Relaxed structures from a DFT study of Fe on Si's site at the C core of the 90° Shockley partial in SiC (F-43m)

They can include metastable forms and reference structures, such as a clean host or a free molecule. Learned potentials proposed many of the starting structures, and made any amorphous part.

The defect in the dipole's cell (C288FeSi287, net moment 4 μB), relaxed in r2SCAN:
576
Lattice="15.0888 -15.1411 0.0158 16.9147 15.1411 -0.0209 0 0 12.3218" pbc="T T T"
C 8.446 -7.871 0.013
Si 15.61 -7.253 0.006
C 15.645 -5.363 0.006
C 20.923 -5.391 0.006
Si 22.695 -4.801 0.02
Si 6.6 -4.693 0.01
Si 17.432 -4.737 0.004
C 22.741 -2.922 0.019
C 27.829 -2.904 0.012
C 6.523 -2.802 0.005
C 12.196 -2.82 0.001
C 17.538 -2.847 0.002
Si 2.871 -2.196 0.011
Si 14.035 -2.195 0.004
C 2.611 -0.309 0.032
C 14.297 -0.312 0.005
Si 0.807 0.322 0.004
Si 6.049 0.36 0.017
C 16.283 2.212 0
C 27.275 2.178 -0.003
Si 18.087 2.84 -0.002
Si 12.826 2.9 0.001
C 18.158 4.732 0.002
C 23.559 4.691 0.019
C 12.868 4.766 0.006
Si 25.36 5.344 0.001
Si 14.631 5.379 0.004
Si 19.956 5.35 0.006
C 9.339 7.24 -0.002
C 14.635 7.257 0.007
C 19.969 7.251 0.002
Si 11.101 7.855 0.021
Si 16.4 7.888 0
Si 21.758 7.888 0.005
C 11.074 9.721 0.05
C 16.36 9.776 -0.004
C 21.73 9.79 -0.005
Si 12.819 10.362 0.008
Si 18.125 10.409 -0.007
C 18.026 12.299 -0.015
Si 14.459 12.913 -0.015
Si 10.915 0.501 0.138
Si 23.575 2.758 0.062
Si 24.493 -2.322 0.16
C 25.068 -0.488 0.504
Si 8.814 0.505 1.166
C 26.519 -0.479 1.306
C 9.41 -2.729 1.448
C 13.053 -12.93 1.544
Si 14.816 -12.293 1.549
C 14.74 -10.405 1.547
C 20.031 -10.37 1.53
Si 11.144 -9.784 1.549
Si 16.507 -9.773 1.547
C 11.138 -7.872 1.545
C 16.49 -7.887 1.545
C 21.775 -7.887 1.539
Si 18.26 -7.257 1.545
Si 12.935 -7.246 1.547
C 18.287 -5.378 1.545
C 7.55 -5.293 1.546
C 12.969 -5.346 1.547
Si 20.06 -4.769 1.547
Si 9.368 -4.657 1.507
Si 14.773 -4.727 1.547
C 20.137 -2.893 1.542
C 14.88 -2.835 1.549
Si 16.698 -2.204 1.541
Si 11.339 -2.149 1.527
C 22.185 -0.469 1.499
C 16.943 -0.319 1.528
Si 18.774 0.307 1.503
Si 30.165 0.317 1.511
C 3.26 2.227 1.533
C 13.65 2.221 1.542
C 18.972 2.196 1.53
C 8.45 2.318 1.466
Si 20.813 2.792 1.535
Si 26.291 2.775 1.543
Si 4.983 2.901 1.516
Si 10.201 2.947 1.525
Si 15.429 2.85 1.542
C 15.497 4.738 1.543
C 20.856 4.702 1.542
C 26.268 4.702 1.534
C 10.221 4.795 1.539
Si 6.697 5.398 1.508
Si 11.989 5.382 1.545
Si 17.278 5.367 1.541
C 17.291 7.259 1.541
C 22.671 7.253 1.547
Si 13.746 7.876 1.547
Si 19.072 7.889 1.54
C 13.708 9.754 1.548
C 19.04 9.786 1.535
Si 15.458 10.397 1.536
Si 20.82 10.431 1.534
C 15.363 12.284 1.523
Si 17.103 12.931 1.523
C 16.879 14.823 1.518
Si 23.544 -7.297 1.552
Si 7.547 -7.226 1.557
C 23.535 -5.449 1.562
Si 25.278 -4.83 1.626
C 3.822 -2.813 1.554
Si 21.91 -2.315 1.558
Si 26.935 -2.321 1.558
Si 5.608 -2.144 1.567
C 5.334 -0.257 1.613
C 11.758 -0.297 1.59
Si 3.478 0.342 1.563
Si 13.503 0.33 1.56
C 24.47 2.185 1.627
Si 22.664 5.326 1.564
C 11.987 7.246 1.557
C 25.233 -2.977 1.713
Fe 24.005 0.221 1.934
C 9.093 -0.276 2.894
Si 8.601 -2.102 3.021
C 29.262 -0.331 3.007
Si 21.381 0.243 3.03
Si 27.386 0.282 2.971
Si 7.579 2.945 3.015
C 7.58 4.799 3.043
C 15.715 -12.926 3.087
Si 17.465 -12.288 3.092
C 12.055 -10.415 3.087
C 17.395 -10.404 3.087
Si 13.838 -9.779 3.087
Si 19.15 -9.764 3.081
C 8.445 -7.876 3.095
C 13.825 -7.884 3.086
C 19.13 -7.893 3.084
Si 15.609 -7.256 3.085
Si 20.894 -7.281 3.082
Si 10.239 -7.224 3.082
C 15.645 -5.366 3.085
C 20.898 -5.426 3.088
C 10.258 -5.297 3.07
Si 22.663 -4.856 3.099
Si 12.082 -4.7 3.087
Si 17.43 -4.739 3.084
Si 6.652 -4.635 3.092
C 22.657 -3.033 3.104
C 17.533 -2.851 3.082
C 27.833 -2.894 3.098
C 12.165 -2.802 3.096
C 6.644 -2.668 3.091
Si 2.863 -2.198 3.087
Si 14.025 -2.189 3.091
Si 19.324 -2.231 3.079
C 2.62 -0.307 3.086
C 14.299 -0.306 3.112
C 19.563 -0.343 3.055
Si 0.819 0.323 3.069
Si 10.866 0.348 3.092
Si 16.109 0.323 3.086
C 21.685 2.138 3.091
C 11.017 2.238 3.06
C 16.291 2.212 3.079
C 27.248 2.176 3.058
C 5.823 2.35 3.068
Si 18.095 2.838 3.073
Si 29.037 2.826 3.058
Si 12.792 2.856 3.077
C 12.847 4.737 3.084
C 18.164 4.733 3.078
C 23.557 4.679 3.123
Si 25.36 5.337 3.082
Si 9.343 5.398 3.074
Si 14.62 5.364 3.082
Si 19.963 5.353 3.08
C 14.628 7.246 3.085
C 9.337 7.251 3.084
C 19.979 7.261 3.078
Si 11.104 7.85 3.101
Si 16.396 7.882 3.08
Si 21.774 7.904 3.083
C 11.084 9.705 3.126
C 16.357 9.771 3.076
C 21.762 9.829 3.074
Si 12.819 10.363 3.092
Si 18.122 10.406 3.072
C 18.021 12.296 3.063
Si 14.454 12.92 3.053
Si 6.013 0.499 3.215
Si 23.568 2.736 3.167
Si 24.324 -2.334 3.282
C 23.765 -0.545 3.886
Si 8.106 0.51 4.251
C 22.265 -0.52 4.465
C 26.714 -0.378 4.547
C 8.439 2.319 4.55
C 13.04 -12.935 4.62
Si 14.81 -12.3 4.627
C 14.736 -10.409 4.628
C 20.03 -10.367 4.631
Si 11.152 -9.776 4.627
Si 16.505 -9.776 4.627
C 11.142 -7.869 4.622
C 16.488 -7.889 4.626
C 21.778 -7.885 4.623
Si 18.257 -7.259 4.624
Si 23.546 -7.288 4.64
Si 7.545 -7.229 4.635
Si 12.936 -7.246 4.624
C 18.282 -5.382 4.626
C 23.542 -5.435 4.649
C 7.549 -5.298 4.632
C 12.972 -5.35 4.622
Si 20.054 -4.776 4.627
Si 9.364 -4.66 4.622
Si 14.775 -4.729 4.624
C 20.12 -2.905 4.628
C 3.804 -2.832 4.622
C 14.885 -2.84 4.625
C 9.402 -2.732 4.619
Si 21.885 -2.346 4.63
Si 26.949 -2.27 4.631
Si 16.697 -2.206 4.622
Si 5.573 -2.145 4.627
C 16.944 -0.32 4.62
Si 3.417 0.334 4.645
Si 13.439 0.341 4.648
Si 18.75 0.31 4.601
Si 30.147 0.312 4.568
C 3.254 2.227 4.621
C 13.639 2.223 4.621
C 18.958 2.2 4.615
Si 15.427 2.847 4.617
Si 20.79 2.809 4.616
Si 26.341 2.813 4.635
Si 4.979 2.907 4.62
Si 10.196 2.901 4.599
C 15.495 4.735 4.621
C 20.847 4.713 4.623
C 26.283 4.716 4.619
C 10.217 4.766 4.609
Si 22.653 5.337 4.642
Si 6.699 5.396 4.595
Si 11.984 5.371 4.626
Si 17.278 5.364 4.619
C 11.985 7.238 4.637
C 17.29 7.255 4.619
C 22.666 7.258 4.627
Si 13.745 7.869 4.626
Si 19.071 7.884 4.618
C 13.711 9.745 4.625
C 19.035 9.779 4.612
Si 15.458 10.398 4.614
Si 20.814 10.421 4.612
C 15.362 12.288 4.598
Si 17.105 12.932 4.599
C 16.883 14.825 4.581
Si 25.296 -4.826 4.684
C 25.272 -2.976 4.738
Si 11.296 -2.152 4.651
C 5.161 -0.283 4.681
C 11.577 -0.268 4.695
C 24.565 2.146 4.745
Si 24.976 0.263 4.99
C 7.824 -0.284 5.962
Si 8.318 -2.137 6.093
C 19.621 -0.342 6.113
C 29.356 -0.337 6.123
Si 21.489 0.248 6.069
Si 27.563 0.265 6.08
C 21.691 2.151 6.141
C 5.874 2.255 6.144
Si 7.589 2.932 6.102
C 7.58 4.787 6.129
Si 9.345 5.384 6.149
C 18.026 12.298 6.144
Si 14.466 12.909 6.141
C 15.709 -12.927 6.169
Si 17.459 -12.286 6.171
C 12.056 -10.412 6.169
C 17.395 -10.399 6.168
Si 13.838 -9.777 6.169
Si 19.149 -9.745 6.163
C 8.443 -7.878 6.175
C 13.824 -7.882 6.167
C 19.137 -7.873 6.164
Si 15.608 -7.255 6.167
Si 20.906 -7.259 6.163
Si 10.242 -7.237 6.163
C 15.643 -5.364 6.167
C 20.926 -5.386 6.169
C 10.272 -5.325 6.15
Si 22.699 -4.792 6.187
Si 6.599 -4.693 6.17
Si 12.09 -4.713 6.162
Si 17.429 -4.737 6.166
C 22.752 -2.908 6.191
C 27.84 -2.914 6.167
C 6.522 -2.802 6.166
C 12.195 -2.822 6.162
C 17.532 -2.848 6.165
Si 2.871 -2.196 6.17
Si 14.033 -2.196 6.164
Si 19.328 -2.225 6.159
C 2.612 -0.309 6.191
C 14.296 -0.313 6.165
Si 0.808 0.322 6.163
Si 16.097 0.322 6.153
Si 6.049 0.36 6.178
C 16.283 2.211 6.159
C 27.27 2.16 6.162
C 11.074 2.346 6.154
Si 18.087 2.84 6.154
Si 23.544 2.758 6.223
Si 29.045 2.832 6.152
Si 12.827 2.899 6.161
C 18.157 4.731 6.161
C 23.55 4.684 6.186
C 12.868 4.766 6.166
Si 25.353 5.334 6.162
Si 14.631 5.378 6.164
Si 19.955 5.35 6.163
C 9.34 7.238 6.159
C 14.635 7.257 6.166
C 19.968 7.25 6.161
Si 11.103 7.851 6.181
Si 16.4 7.888 6.16
Si 21.757 7.887 6.165
C 11.079 9.715 6.207
C 16.36 9.775 6.155
C 21.73 9.79 6.155
Si 12.823 10.357 6.166
Si 18.125 10.408 6.152
Si 24.52 -2.317 6.328
Si 10.916 0.501 6.299
C 25.071 -0.496 6.791
Si 8.815 0.504 7.327
C 26.597 -0.491 7.484
C 9.409 -2.73 7.609
C 8.45 2.318 7.627
C 13.055 -12.933 7.704
Si 14.816 -12.294 7.709
C 14.74 -10.405 7.708
C 20.032 -10.37 7.691
Si 11.133 -9.8 7.71
Si 16.507 -9.772 7.708
C 11.131 -7.883 7.706
C 16.492 -7.885 7.706
C 21.776 -7.886 7.7
Si 12.93 -7.252 7.708
Si 18.262 -7.253 7.705
Si 23.547 -7.298 7.712
Si 7.545 -7.227 7.717
C 23.542 -5.45 7.722
C 12.966 -5.351 7.708
C 18.291 -5.372 7.706
C 7.549 -5.294 7.707
Si 20.065 -4.757 7.708
Si 9.367 -4.658 7.668
Si 14.771 -4.729 7.708
C 20.146 -2.873 7.703
C 3.821 -2.813 7.715
C 14.877 -2.836 7.71
Si 21.921 -2.277 7.718
Si 26.963 -2.329 7.717
Si 16.693 -2.205 7.703
Si 5.607 -2.144 7.728
Si 11.339 -2.149 7.688
C 22.167 -0.387 7.659
C 16.934 -0.319 7.692
Si 3.477 0.342 7.724
Si 13.504 0.33 7.721
Si 18.757 0.309 7.666
Si 30.174 0.314 7.669
C 3.261 2.227 7.694
C 13.651 2.221 7.703
C 18.963 2.197 7.692
Si 26.27 2.731 7.708
Si 15.43 2.85 7.703
Si 20.798 2.802 7.696
Si 4.983 2.902 7.677
Si 10.202 2.946 7.686
C 15.498 4.737 7.704
C 20.849 4.708 7.704
C 26.245 4.67 7.696
C 10.221 4.794 7.7
Si 22.656 5.332 7.724
Si 6.698 5.399 7.669
Si 11.99 5.381 7.706
Si 17.278 5.367 7.702
C 11.988 7.244 7.718
C 17.291 7.259 7.702
C 22.668 7.255 7.708
Si 13.747 7.874 7.708
Si 19.072 7.889 7.7
C 13.711 9.751 7.709
C 19.039 9.786 7.696
Si 15.46 10.396 7.697
Si 20.819 10.431 7.694
C 15.366 12.282 7.684
Si 17.106 12.93 7.683
C 16.885 14.822 7.677
Si 25.289 -4.838 7.785
C 5.333 -0.257 7.774
C 11.759 -0.298 7.751
C 24.384 2.111 7.813
C 25.261 -2.995 7.873
Si 23.913 0.235 8.03
C 9.093 -0.276 9.054
Si 27.413 0.271 9.114
C 15.715 -12.926 9.248
C 12.054 -10.418 9.247
C 17.396 -10.403 9.247
Si 13.837 -9.78 9.247
Si 19.151 -9.763 9.242
C 13.825 -7.885 9.246
C 19.132 -7.891 9.244
Si 15.609 -7.256 9.246
Si 20.895 -7.278 9.242
Si 10.238 -7.226 9.243
C 15.645 -5.366 9.246
C 20.902 -5.421 9.247
C 10.257 -5.299 9.231
Si 12.081 -4.701 9.248
Si 17.431 -4.737 9.245
C 17.533 -2.849 9.243
Si 2.863 -2.198 9.249
Si 19.323 -2.226 9.241
Si 8.601 -2.102 9.182
C 2.619 -0.308 9.248
C 19.549 -0.338 9.222
C 29.282 -0.333 9.169
Si 0.818 0.323 9.231
Si 21.343 0.265 9.188
C 11.017 2.238 9.221
C 16.29 2.212 9.242
C 27.25 2.17 9.218
C 5.823 2.35 9.229
Si 18.093 2.839 9.238
Si 29.037 2.824 9.217
Si 7.579 2.945 9.175
Si 12.792 2.856 9.238
C 12.848 4.737 9.245
C 18.163 4.734 9.241
C 7.581 4.799 9.203
Si 25.354 5.334 9.243
Si 9.344 5.397 9.235
Si 14.62 5.364 9.244
Si 19.961 5.355 9.245
C 9.339 7.249 9.244
C 14.628 7.247 9.247
C 19.978 7.262 9.241
Si 16.396 7.883 9.242
Si 21.772 7.907 9.244
C 16.356 9.771 9.238
C 21.761 9.831 9.235
Si 18.122 10.406 9.234
C 18.021 12.296 9.225
Si 14.462 12.918 9.216
Si 17.465 -12.287 9.253
C 8.443 -7.879 9.254
Si 22.668 -4.851 9.253
Si 6.651 -4.635 9.253
C 22.674 -3.025 9.251
C 27.845 -2.902 9.264
C 12.164 -2.803 9.258
C 6.644 -2.667 9.252
Si 14.024 -2.19 9.253
C 14.299 -0.306 9.275
Si 10.866 0.348 9.253
Si 16.108 0.324 9.251
C 21.664 2.154 9.259
Si 23.535 2.765 9.338
C 23.548 4.687 9.284
Si 11.106 7.847 9.264
C 11.088 9.701 9.291
Si 12.824 10.36 9.256
Si 24.353 -2.349 9.42
Si 6.013 0.499 9.376
C 23.843 -0.516 9.875
Si 8.106 0.51 10.412
C 22.314 -0.511 10.569
C 26.741 -0.37 10.693
Si 30.145 0.313 10.733
C 8.439 2.319 10.71
C 16.881 14.825 10.747
C 13.04 -12.935 10.78
Si 14.811 -12.299 10.787
C 14.737 -10.408 10.788
C 20.03 -10.366 10.791
Si 11.154 -9.774 10.787
Si 16.506 -9.775 10.787
C 11.143 -7.867 10.782
C 16.489 -7.888 10.787
C 21.778 -7.885 10.782
Si 18.259 -7.258 10.784
Si 23.547 -7.289 10.798
Si 7.545 -7.227 10.795
Si 12.938 -7.245 10.785
C 18.286 -5.379 10.786
C 23.543 -5.435 10.805
C 7.549 -5.297 10.792
C 12.973 -5.349 10.783
Si 20.059 -4.772 10.785
Si 25.296 -4.825 10.844
Si 9.364 -4.659 10.783
Si 14.776 -4.728 10.785
C 20.132 -2.898 10.782
C 3.804 -2.832 10.784
C 14.886 -2.84 10.786
C 9.402 -2.732 10.78
Si 21.902 -2.338 10.771
Si 26.952 -2.266 10.79
Si 11.296 -2.151 10.812
Si 16.699 -2.205 10.785
Si 5.573 -2.145 10.789
C 5.161 -0.283 10.843
C 16.946 -0.32 10.787
Si 3.416 0.334 10.807
Si 13.439 0.341 10.81
Si 18.753 0.312 10.772
C 3.254 2.228 10.782
C 13.639 2.223 10.783
C 18.958 2.202 10.783
Si 15.426 2.847 10.78
Si 20.789 2.811 10.79
Si 26.347 2.82 10.788
Si 4.979 2.907 10.781
Si 10.196 2.901 10.76
C 15.495 4.736 10.784
C 20.847 4.715 10.79
C 26.285 4.721 10.777
C 10.217 4.766 10.771
Si 22.652 5.344 10.807
Si 6.699 5.396 10.754
Si 11.984 5.372 10.788
Si 17.278 5.364 10.782
C 11.985 7.238 10.801
C 17.29 7.255 10.781
C 22.666 7.263 10.788
Si 13.746 7.87 10.79
Si 19.071 7.885 10.781
C 13.711 9.746 10.792
C 19.035 9.779 10.774
Si 15.458 10.398 10.778
Si 20.814 10.422 10.774
C 15.362 12.289 10.766
Si 17.104 12.932 10.764
C 25.269 -2.97 10.897
C 11.577 -0.267 10.856
C 24.567 2.152 10.88
Si 24.993 0.28 11.059
C 7.825 -0.284 12.122
Si 21.555 0.24 12.223
Si 27.546 0.288 12.238
C 15.709 -12.926 12.33
Si 17.458 -12.286 12.332
C 12.06 -10.405 12.329
C 17.395 -10.399 12.329
Si 13.841 -9.774 12.329
Si 19.148 -9.747 12.324
C 13.826 -7.879 12.327
C 19.136 -7.874 12.325
Si 20.905 -7.262 12.323
Si 10.245 -7.232 12.324
C 10.273 -5.322 12.311
Si 12.092 -4.711 12.323
Si 19.338 -2.228 12.318
Si 8.319 -2.136 12.254
C 19.651 -0.344 12.273
C 29.34 -0.333 12.292
Si 16.098 0.323 12.317
C 21.716 2.143 12.306
C 5.874 2.255 12.305
C 11.073 2.347 12.315
Si 29.05 2.84 12.31
Si 7.589 2.932 12.263
C 7.579 4.788 12.289
Si 9.345 5.386 12.31
